Simulation summary

[DFT (PBEsol)] Co2IrPt [R-3m]: longitudinal sound speed in the polycrystalline material = 5.162 km s⁻¹, isotropic aggregate VS = 2.894 km s⁻¹, θD^el = 410.3 K
[DFT (PBEsol)] MgPo [F-43m]: longitudinal sound speed in the polycrystalline material = 2.873 km s⁻¹, isotropic aggregate VS = 1.339 km s⁻¹, θD^el = 135.3 K
[DFT (PBEsol)] CoP2Rh4Sr [Immm]: longitudinal sound speed in the polycrystalline material = 5.648 km s⁻¹, isotropic aggregate VS = 2.924 km s⁻¹, θD^el = 396.8 K
[DFT (PBEsol)] As2Ba2CaCd2MgP2 [Cm]: longitudinal sound speed in the polycrystalline material = 4.264 km s⁻¹, isotropic aggregate VS = 2.468 km s⁻¹, θD^el = 277.4 K
[PET-OMAD-S (machine-learned potential)] AlAs3GaIn4N3 [Cm]: longitudinal sound speed in the polycrystalline material = 4.519 km s⁻¹, isotropic aggregate VS = 2.187 km s⁻¹, θD^el = 272.2 K
[DFT (PBEsol)] Sr2CoVO6 [Fm-3m]: longitudinal sound speed in the polycrystalline material = 7.518 km s⁻¹, isotropic aggregate VS = 4.220 km s⁻¹, θD^el = 634.4 K
[SevenNet-l3i5 (machine-learned potential)] Al8As3N4P [Cm]: longitudinal sound speed in the polycrystalline material = 6.221 km s⁻¹, isotropic aggregate VS = 3.184 km s⁻¹, θD^el = 427.9 K
[DFT (PBEsol)] Zr2TaNbNi4Ge8 [I4mm]: longitudinal sound speed in the polycrystalline material = 5.496 km s⁻¹, isotropic aggregate VS = 3.094 km s⁻¹, θD^el = 414.4 K
[DFT (r2SCAN)] CaLaPtSi [Pm]: longitudinal sound speed in the polycrystalline material = 3.854 km s⁻¹, isotropic aggregate VS = 1.863 km s⁻¹, θD^el = 212.9 K
[DFT (r2SCAN)] BeS3TeZn3 [R3m]: longitudinal sound speed in the polycrystalline material = 5.296 km s⁻¹, isotropic aggregate VS = 2.922 km s⁻¹, θD^el = 356.4 K
[DFT (PBEsol)] Ge4IrNi4PdSi2 [I4mm]: longitudinal sound speed in the polycrystalline material = 5.099 km s⁻¹, isotropic aggregate VS = 2.440 km s⁻¹, θD^el = 342.0 K
[DFT (PBEsol)] Cu2F6La [C2/m]: longitudinal sound speed in the polycrystalline material = 3.763 km s⁻¹, isotropic aggregate VS = 1.748 km s⁻¹, θD^el = 239.2 K
[PET-OMat-S (machine-learned potential)] CGe2Si3Sn2 [Pm]: longitudinal sound speed in the polycrystalline material = 5.062 km s⁻¹, isotropic aggregate VS = 2.824 km s⁻¹, θD^el = 335.4 K
[MACE-MPA-0 (machine-learned potential)] ordered In0.375Ga0.125Al0.5Sb0.125As0.875 [Pm]: longitudinal sound speed in the polycrystalline material = 4.458 km s⁻¹, isotropic aggregate VS = 2.323 km s⁻¹, θD^el = 260.1 K
[DFT (PBEsol)] B6CaCrV [Imm2]: longitudinal sound speed in the polycrystalline material = 10.32 km s⁻¹, isotropic aggregate VS = 6.403 km s⁻¹, θD^el = 1001 K
[DFT (PBEsol)] AlAsB2P2 [C2]: longitudinal sound speed in the polycrystalline material = 8.285 km s⁻¹, isotropic aggregate VS = 5.014 km s⁻¹, θD^el = 672.4 K